First-principles data

| compound | symmetry | system | method | result |
|---|---|---|---|---|
| orthorhombic ZrGeTe$_{4}$ | Cmc2$_{1}$, No. 36 | - | MACE-MPA-0 (machine-learned potential) | ΔE$_{f}$ -0.55 eV atom⁻¹ |
| trigonal Hf$_{2}$SnS$_{6}$ | P$\bar{3}$m1, No. 164 | neutral $\mathrm{Vac_{S}}$ (site 1 of 3), 36 atoms per supercell, pure elements as reference | PET-OMat-S+D3(BJ) (machine-learned potential) | ΔE$_{f}$ 3.95 eV |